{"compound": "Mg4As3", "space_group": "I-43d", "system": "Pb substituting for Mg, 1 in 16", "method": "DFT-LDA", "remark": "doubtful: it includes the strain energy of another functional's geometry", "energy of substitution [eV]": 1.31}
{"compound": "GeP", "system": "Si incorporated on the P sublattice (SiP) in a sheet, 1/24 substitution", "method": "r2SCAN meta-GGA", "remark": "doubtful: a missing or small moment may come from starting with too little spin, or none", "energy of substitution [eV]": 1.59}
{"compound": "CdCu2GeS3Te", "space_group": "Cm", "system": "As incorporated on the S sublattice (AsS) (site 1 of 2), 1/12 substitution", "method": "PET-OMat-S (machine-learned potential)", "energy of substitution [eV]": 1.12}
{"compound": "Hg2S3TeZn2", "space_group": "Pm", "system": "Ga incorporated on the Zn sublattice (GaZn) (site 2 of 4), 1/8 substitution", "method": "PET-OMAD-S (machine-learned potential)", "energy of substitution [eV]": 0.37}
{"compound": "Zn3N2", "space_group": "Ia-3", "system": "Cu substituting for Zn, 1 in 24", "method": "MACE-MPA-0 (machine-learned potential)", "energy of substitution [eV]": 0.72}
{"compound": "S2SnZn", "system": "Cu incorporated on the Zn sublattice (CuZn) in a sheet, 1/8 substitution", "method": "GGA-PBEsol", "energy of substitution [eV]": 1.38}
{"compound": "ordered Mg0.75Cd0.25S", "space_group": "P-43m", "system": "Te incorporated on the S sublattice (TeS), 1/16 substitution", "method": "GGA-PBEsol", "energy of substitution [eV]": 1.29}
{"compound": "zircon-type LuVO4", "space_group": "I41/amd", "system": "Na substituting for Lu, 1 in 6", "method": "r2SCAN+D3(BJ)-ATM", "energy of substitution [eV]": 10.65}
{"compound": "ordered Ga0.4Al0.6N", "space_group": "Imm2", "system": "Zn incorporated on the Al sublattice (ZnAl) (site 2 of 2), 1/15 substitution", "method": "r2SCAN meta-GGA", "energy of substitution [eV]": 4.75}
{"compound": "LiO4PZn", "space_group": "I-4", "system": "As incorporated on the P sublattice (AsP), 1/5 substitution", "method": "HSE06 hybrid DFT", "remark": "doubtful: it includes the strain energy of another functional's geometry", "energy of substitution [eV]": 4.36}
{"compound": "Mn5Si3-type Si3Y5", "system": "Ti incorporated on the Y sublattice (TiY) (15-fold site), 1/20 substitution", "method": "vdW-DF-cx", "remark": "doubtful: it includes the strain energy of another functional's geometry", "energy of substitution [eV]": 1.21}
{"compound": "IrNiSi4", "space_group": "R-3m", "system": "Zn substituting for Si (4-fold site), 1 in 16", "method": "OFR2", "remark": "doubtful: it includes the strain energy of another functional's geometry", "energy of substitution [eV]": 0.38}
{"compound": "Ag2In", "space_group": "P-62m", "system": "Al substituting for In (site 1 of 2), 1 in 9", "method": "GGA-PBEsol", "energy of substitution [eV]": -0.20}
{"compound": "F7PbSb", "space_group": "P-1", "system": "In incorporated on the Pb sublattice (InPb), 1/4 substitution", "method": "mBEEF", "remark": "doubtful: it includes the strain energy of another functional's geometry", "energy of substitution [eV]": 1.53}
{"compound": "rock-salt ScSe", "system": "Nb incorporated on the Sc sublattice (NbSc), 1/16 substitution", "method": "DFT-LDA", "remark": "doubtful: it includes the strain energy of another functional's geometry", "energy of substitution [eV]": 2.94}
{"compound": "Cd3SSe2", "space_group": "P3m1", "system": "Ga incorporated on the Cd sublattice (GaCd) (site 3 of 6), 1/18 substitution", "method": "GGA-PBEsol", "energy of substitution [eV]": 0.60}
{"compound": "As3GaIn5P3", "space_group": "Pmm2", "system": "Ge incorporated on the P sublattice (GeP) (site 3 of 3), 1/6 substitution", "method": "SevenNet-0+D3(BJ) (machine-learned potential)", "energy of substitution [eV]": 0.72}
{"compound": "akimotoite (MgSiO3)", "space_group": "R-3", "system": "Y substituting for Mg, 1 in 8", "method": "MS-PBEl", "energy of substitution [eV]": 3.34}
{"compound": "PtTa", "space_group": "Pmma", "system": "Fe incorporated on the Pt sublattice (FePt), 1/16 substitution", "method": "SevenNet-0 (machine-learned potential)", "energy of substitution [eV]": 1.31}
{"compound": "CrMoN4Ti2", "space_group": "P3m1", "system": "W incorporated on the Cr sublattice (WCr), 1/4 substitution", "method": "HSE06 hybrid DFT", "remark": "doubtful: it includes the strain energy of another functional's geometry", "energy of substitution [eV]": -1.47}
{"compound": "AlO4W", "space_group": "C2/m", "system": "Ge incorporated on the Al sublattice (GeAl), 1/6 substitution", "method": "r2SCAN-L", "remark": "doubtful: it includes the strain energy of another functional's geometry", "energy of substitution [eV]": 4.50}
{"compound": "BaCaGe2Ni4", "space_group": "P-6m2", "system": "Cu incorporated on the Ni sublattice (CuNi) (6-fold site), 1/16 substitution", "method": "r2SCAN meta-GGA", "energy of substitution [eV]": 0.17}
{"compound": "S3Sc2", "space_group": "Fddd", "system": "Pt incorporated on the Sc sublattice (PtSc) (site 1 of 2), 1/16 substitution", "method": "r2SCAN meta-GGA", "energy of substitution [eV]": 5.75}
{"compound": "MoNbRhTa", "space_group": "F-43m", "system": "Au incorporated on the Rh sublattice (AuRh), 1/8 substitution", "method": "DFT-LDA", "remark": "doubtful: it includes the strain energy of another functional's geometry", "energy of substitution [eV]": 1.20}
{"compound": "Cu3KSe2", "space_group": "C2/m", "system": "Zn incorporated on the Cu sublattice (ZnCu) (9-fold site), 1/18 substitution", "method": "r2SCAN+rVV10", "energy of substitution [eV]": 0.50}
{"compound": "Ag2Au3Zn2", "space_group": "C2/m", "system": "Cu incorporated on the Zn sublattice (CuZn), 1/8 substitution", "method": "HSE06 hybrid DFT", "remark": "doubtful: it includes the strain energy of another functional's geometry", "energy of substitution [eV]": 0.40}
{"compound": "RuIr3", "space_group": "P-6m2", "system": "Pt substituting for Ir (next to 12 Ir), 1 in 27", "method": "r2SCAN meta-GGA", "energy of substitution [eV]": 0.22}
{"compound": "CdHg2ZnS4", "space_group": "I-42m", "system": "Cu substituting for Zn, 1 in 4", "method": "SG4", "energy of substitution [eV]": 1.53}
{"compound": "GeN4Y2Zn", "space_group": "Pm", "system": "S incorporated on the N sublattice (SN) (next to 2 Ge), 1/16 substitution", "method": "vdW-DF2", "remark": "doubtful: it includes the strain energy of another functional's geometry", "energy of substitution [eV]": -2.20}
{"compound": "fluorite-type PtAl2", "space_group": "Fm-3m", "system": "In substituting for Pt, 1 in 16", "method": "r2SCAN meta-GGA", "remark": "doubtful", "energy of substitution [eV]": 3.11}
{"compound": "AsPRu", "space_group": "P2/m", "system": "Sb incorporated on the As sublattice (SbAs), 1/8 substitution", "method": "OFR2", "remark": "doubtful: it includes the strain energy of another functional's geometry", "energy of substitution [eV]": 0.90}
{"compound": "δ-Al3Ni2", "space_group": "P-3m1", "system": "Fe incorporated on the Ni sublattice (FeNi), 1/18 substitution", "method": "DFT-LDA", "remark": "doubtful: it includes the strain energy of another functional's geometry", "energy of substitution [eV]": 0.89}